Task: estimate the RPBE on rescaled r²SCAN geometries result for phosphorus interstitial migration in TiAlN2 (I4_1/amd, No. 141) (stable configuration: substitutional P on the N sublattice plus the ejected N atom) (remark: not checked against measurements; the small cell strains the interstitial, raising its energy; the small cell strains the saddle, raising its energy).
Answer: energy barrier to diffusion parallel to the (001) plane uncorrected for zero-point vibrations 1.87 eV and migration energy Em within the (001) plane including r2SCAN ZPE 1.85 eV

Task: estimate the RPBE on rescaled r²SCAN geometries result for sulfur interstitial migration in NbAl3 (I4/mmm, No. 139) (remark: not checked against measurements; reaching this path from the most stable site may cost more).
Answer: energy barrier to diffusion parallel to the (001) plane uncorrected for zero-point vibrations 1.05 eV and migration energy Em within the (001) plane including r2SCAN ZPE 1.02 eV